Task: estimate the PET-OMat-S (machine-learned potential) result for InGaBAl3P6 (space group Cm).
Answer: formation energy -0.36 eV per atom

Q: What does PBE+D3(BJ) give for ordered BiSbS0.5TeSe1.5 (space group Pm)?
A: The formation energy is -0.27 eV per atom.

Q: What does DFT-PBEsol give for Zr2Ti3Nb (space group P-6m2)?
A: The formation energy is 0.11 eV per atom.

Q: What does WC give for CuPt3 (space group Pmmm) (remark: doubtful: it includes the strain energy of another functional's geometry)?
A: The formation energy is -0.03 eV per atom.